With r2SCAN meta-GGA, we obtain for Re_Ta in M-type GdTaO₄ (1 in every 4 substituted) a net spin magnetisation per cell of 30 Bohr magnetons and a maximum atom-resolved spin moment of 6.945 Bohr magnetons.
Calculations on Bi substituting for S in Rb3KS2 in P-4m2 (1 in 8) with PBEsol+D3 yield a net spin magnetisation per cell of 1 Bohr magnetons and a maximum atom-resolved spin moment of 0.673 Bohr magnetons.